PBEsol predicts that the band of the C-O stretch of O bonded to C and W (one mode per cell) at the reacting site after the step Mo(CO)6 → Mo(CO)5* + CO* on bare tungsten (110) substrate (cell area 1.1 nm²) (remark: such values missed their lab check in r2SCAN+rVV10; the product may have lower forms) has a harmonic wavenumber of 1188 1/cm.